DFT results

HSE06 + spin-orbit coupling predicts that CB electrons in SrBi6O4(PO4)4 (P-1, triclinic) has a Seebeck coefficient at 300 K (doping 1e+18 per cm³) of -676 μV/K, a Seebeck coefficient at 300 K (doping 1e+19 per cm³) of -478 μV/K, a Seebeck coefficient at 300 K (doping 1e+20 per cm³) of -281 μV/K and a Seebeck coefficient at 300 K (doping 1e+21 per cm³) of -89 μV/K. r²SCAN + spin-orbit coupling predicts that CB electrons in C7H4N3OTl (P-1, triclinic) has a Seebeck coefficient at 300 K (doping 1e+18 per cm³) of -603 μV/K, a Seebeck coefficient at 300 K (doping 1e+19 per cm³) of -405 μV/K, a Seebeck coefficient at 300 K (doping 1e+20 per cm³) of -212 μV/K and a Seebeck coefficient at 300 K (doping 1e+21 per cm³) of -44 μV/K. r²SCAN + spin-orbit coupling gives CB electrons in Ba2MgBiSb (Cmc21, orthorhombic) (remark: The undoped crystal's own electrons and holes change the coefficient by 10 μV/K or more up to 10¹⁸ per cm³ at 900 K, and the second set's often at heavier doping and lower temperature too. Those values hang on the gap, and on giving electrons and holes the same relaxation time. r2SCAN usually makes a gap too narrow. HSE06 gives these bands a gap of 0.82 eV) a Seebeck coefficient at 300 K (doping 1e+18 per cm³) of -396 μV/K, a Seebeck coefficient at 300 K (doping 1e+19 per cm³) of -206 μV/K, a Seebeck coefficient at 300 K (doping 1e+20 per cm³) of -71 μV/K and a Seebeck coefficient at 300 K (doping 1e+21 per cm³) of -29 μV/K. HSE06 + spin-orbit coupling predicts that CB electrons in ordered Ga0.5Al1.5O3 (P-1, triclinic) has a Seebeck coefficient at 300 K (doping 1e+18 per cm³) of -367 μV/K, a Seebeck coefficient at 300 K (doping 1e+19 per cm³) of -180 μV/K and a Seebeck coefficient at 300 K (doping 1e+20 per cm³) of -52 μV/K. HSE06 + spin-orbit coupling gives p-type conduction in C14H16N14Zn (C2/m, monoclinic) (remark: The holes are so heavy that they may hop rather than move in bands, which the calculation assumes) a Seebeck coefficient at 300 K (doping 1e+18 per cm³) of 726 μV/K, a Seebeck coefficient at 300 K (doping 1e+19 per cm³) of 528 μV/K, a Seebeck coefficient at 300 K (doping 1e+20 per cm³) of 329 μV/K and a Seebeck coefficient at 300 K (doping 1e+21 per cm³) of 123 μV/K. HSE06 + spin-orbit coupling predicts that CB electrons in UO2(H2AsO4)2·H2O (C2/c, monoclinic) (remark: The electrons are so heavy that they may hop rather than move in bands, which the calculation assumes) has a Seebeck coefficient at 300 K (doping 1e+18 per cm³) of -794 μV/K, a Seebeck coefficient at 300 K (doping 1e+19 per cm³) of -596 μV/K, a Seebeck coefficient at 300 K (doping 1e+20 per cm³) of -397 μV/K and a Seebeck coefficient at 300 K (doping 1e+21 per cm³) of -192 μV/K. HSE06 + spin-orbit coupling predicts that CB electrons in Ba2CuScO4 (P4/mmm, tetragonal) has a Seebeck coefficient at 300 K (doping 1e+18 per cm³) of -606 μV/K, a Seebeck coefficient at 300 K (doping 1e+19 per cm³) of -408 μV/K, a Seebeck coefficient at 300 K (doping 1e+20 per cm³) of -217 μV/K and a Seebeck coefficient at 300 K (doping 1e+21 per cm³) of -73 μV/K. HSE06 + spin-orbit coupling gives electrons in Rb3Au7 (Cmmm) a Seebeck coefficient at 300 K (doping 1e+18 per cm³) of -2 μV/K, a Seebeck coefficient at 300 K (doping 1e+19 per cm³) of -2 μV/K, a Seebeck coefficient at 300 K (doping 1e+20 per cm³) of -1 μV/K and a Seebeck coefficient at 300 K (doping 1e+21 per cm³) of 0 μV/K. r²SCAN + spin-orbit coupling predicts that holes in CdSiP2 (I-42d) has a Seebeck coefficient at 300 K (doping 1e+18 per cm³) of 416 μV/K, a Seebeck coefficient at 300 K (doping 1e+19 per cm³) of 242 μV/K, a Seebeck coefficient at 300 K (doping 1e+20 per cm³) of 154 μV/K and a Seebeck coefficient at 300 K (doping 1e+21 per cm³) of 91 μV/K. r²SCAN + spin-orbit coupling predicts that p-type conduction in NaCl-type strontium sulfide has a Seebeck coefficient at 300 K (doping 1e+18 per cm³) of 544 μV/K, a Seebeck coefficient at 300 K (doping 1e+19 per cm³) of 348 μV/K, a Seebeck coefficient at 300 K (doping 1e+20 per cm³) of 172 μV/K and a Seebeck coefficient at 300 K (doping 1e+21 per cm³) of 69 μV/K. HSE06 + spin-orbit coupling gives electrons in BaGe (Cmcm) a Seebeck coefficient at 300 K (doping 1e+18 per cm³) of -7 μV/K, a Seebeck coefficient at 300 K (doping 1e+19 per cm³) of -7 μV/K, a Seebeck coefficient at 300 K (doping 1e+20 per cm³) of -9 μV/K and a Seebeck coefficient at 300 K (doping 1e+21 per cm³) of -16 μV/K. r²SCAN + spin-orbit coupling gives CB electrons in Li2CaHfF8 (I-4, tetragonal) (remark: The electrons are so heavy that they may hop rather than move in bands, which the calculation assumes) a Seebeck coefficient at 300 K (doping 1e+18 per cm³) of -808 μV/K, a Seebeck coefficient at 300 K (doping 1e+19 per cm³) of -610 μV/K, a Seebeck coefficient at 300 K (doping 1e+20 per cm³) of -411 μV/K and a Seebeck coefficient at 300 K (doping 1e+21 per cm³) of -209 μV/K. HSE06 + spin-orbit coupling predicts that holes in θ-TaN (P-6m2) has a Seebeck coefficient at 300 K (doping 1e+18 per cm³) of 5 μV/K, a Seebeck coefficient at 300 K (doping 1e+19 per cm³) of 25 μV/K and a Seebeck coefficient at 300 K (doping 1e+20 per cm³) of 37 μV/K. r²SCAN + spin-orbit coupling predicts that p-type conduction in ordered Cd0.2Zn0.8Te0.8S0.2 (Imm2, orthorhombic) has a Seebeck coefficient at 300 K (doping 1e+18 per cm³) of 408 μV/K, a Seebeck coefficient at 300 K (doping 1e+19 per cm³) of 225 μV/K, a Seebeck coefficient at 300 K (doping 1e+20 per cm³) of 94 μV/K and a Seebeck coefficient at 300 K (doping 1e+21 per cm³) of 27 μV/K. r²SCAN + spin-orbit coupling gives CB electrons in orthorhombic zinc silicon nitride a Seebeck coefficient at 300 K (doping 1e+18 per cm³) of -356 μV/K, a Seebeck coefficient at 300 K (doping 1e+19 per cm³) of -171 μV/K and a Seebeck coefficient at 300 K (doping 1e+20 per cm³) of -49 μV/K. HSE06 + spin-orbit coupling gives p-type conduction in ordered InAs0.25P0.75 (Amm2, orthorhombic) a Seebeck coefficient at 300 K (doping 1e+18 per cm³) of 451 μV/K, a Seebeck coefficient at 300 K (doping 1e+19 per cm³) of 264 μV/K, a Seebeck coefficient at 300 K (doping 1e+20 per cm³) of 119 μV/K and a Seebeck coefficient at 300 K (doping 1e+21 per cm³) of 42 μV/K.